{"formula": "tetragonal CaCuCmO3Cl", "sg": "P4/nmm", "xc": "r2SCAN+U", "formation energy [eV atom⁻¹]": -2.59}
{"formula": "triclinic C25H25BrO5", "sg": "P1", "xc": "r2SCAN+rVV10", "formation energy [eV atom⁻¹]": -0.19}
{"formula": "monoclinic Ni13Ga9", "sg": "C2/m", "xc": "r2SCAN", "formation energy [eV atom⁻¹]": -0.38}
{"formula": "monoclinic C8H12N2O6", "sg": "P2_1/c", "xc": "r2SCAN+rVV10", "formation energy [eV atom⁻¹]": -0.52}
{"formula": "MnFe3Al2", "sg": "Cmmm", "xc": "r2SCAN", "formation energy [eV atom⁻¹]": -0.17}
{"formula": "cubic Y4Pd12Al", "sg": "Im-3m", "xc": "r2SCAN", "formation energy [eV atom⁻¹]": -0.94}
{"formula": "orthorhombic YSc2NpO8", "sg": "Cmmm", "xc": "r2SCAN", "formation energy [eV atom⁻¹]": -3.37}
{"formula": "Li5CuTe3", "sg": "C2/c", "xc": "r2SCAN", "formation energy [eV atom⁻¹]": -0.97}
{"formula": "cubic K4AgMg3F12", "sg": "Im-3m", "xc": "r2SCAN", "formation energy [eV atom⁻¹]": -3.16}
{"formula": "Cs2KTl3F6", "sg": "C2/m", "xc": "r2SCAN", "formation energy [eV atom⁻¹]": -2.35}
{"formula": "tetragonal WMo4Rh5", "sg": "P4/mmm", "xc": "r2SCAN", "formation energy [eV atom⁻¹]": -0.18}
{"formula": "monoclinic La4SnPTe2", "sg": "P2/m", "xc": "r2SCAN+rVV10", "formation energy [eV atom⁻¹]": -1.65}
{"formula": "orthorhombic Sr2GaSnS5", "sg": "Cmc2_1", "xc": "r2SCAN", "formation energy [eV atom⁻¹]": -1.44}
{"formula": "hexagonal TiNiIn", "sg": "P-62m", "xc": "r2SCAN", "formation energy [eV atom⁻¹]": -0.31}
{"formula": "tetragonal LiBaAgSiS4", "sg": "I-4", "xc": "r2SCAN", "formation energy [eV atom⁻¹]": -1.33}
{"formula": "FePO4·2H2O", "sg": "P21/c", "xc": "r2SCAN+U", "formation energy [eV atom⁻¹]": -1.67, "experiment": "FePO4(H2O)2 (phase not stated): formation enthalpy = -440.8 kcal/mol (298 K)"}